The point defect La_Sr in SrPdIn₄ [P2₁/m] (1 in 4) was studied in r2SCAN+SOC (remark: doubtful: it includes the strain energy of another functional's geometry), where its substitutional energy equals -0.59 eV.

Within r²SCAN, the point defect Te_Mo (site 1 of 2) in β′-MoO₃ [P2₁/c] (1 in 8) (remark: doubtful: the cell isn't fully relaxed) is found to have a substitutional energy of 4.96 eV.

The point defect Se_Te (next to 3 Ag and 1 Te) in Ag₂Te₂S [P-1] (1 in 12) was studied in optPBE-vdW (remark: doubtful: it includes the strain energy of another functional's geometry), where its substitutional energy equals -0.02 eV.

Within PBEsol, the point defect In_Zn (site 4 of 7) in ordered Cd₀.₁₂₅Zn₀.₈₇₅S [Pm] (1 in 14) is found to have a substitutional energy of 1.80 eV.

Within HSE06, the point defect Nb_Ti in Ti₃Ag₃S₈ [R-3m] (1 in 6) is found to have a substitutional energy of 0.83 eV.

Within HSE06, the point defect Bi_Y (next to 6 Se) in ordered YSe₀.₇₅S₀.₂₅ [Pm-3m] (1 in 16) (remark: doubtful: it includes the strain energy of another functional's geometry) is found to have a substitutional energy of 3.80 eV.

The point defect Zn_Cd in CdHg₂STe₂ [Cm] (1 in 6) was studied in TM (remark: doubtful: it includes the strain energy of another functional's geometry), where its substitutional energy equals -0.09 eV.

Within MACE-MPA-0 (machine-learned potential), the point defect Cd_Mg in MgPt₃ [Cmmm] (1 in 8) is found to have a substitutional energy of 1.38 eV.